First-principles data

theta-Al2O3 (C2/m), F on O's site next to interstitial H, charge +1, spin 1/2, on the O site with 3 Al at a mean 1.83 Å, about C1 symmetry, nucleus: O with 4 Al at 1.77 to 2.00 Å, 2.25 Å from the atom with the most spin; HSE06 (remark: this charge is never the stable one); ¹⁷O A-tensor eigenvalue of smallest magnitude: -22.4 MHz; ¹⁷O HFC principal value A$_{ii}$ (second largest in magnitude): -22.5 MHz; ¹⁷O principal hyperfine coupling constant (largest in magnitude): -40.4 MHz; core contribution to the ¹⁷O Fermi contact term: 4.17 MHz